First-principles data

tetragonal YLuNi2Sb2 (space group P-4m2, #115) was studied in PBE0, where its computed band gap equals 1.2 eV.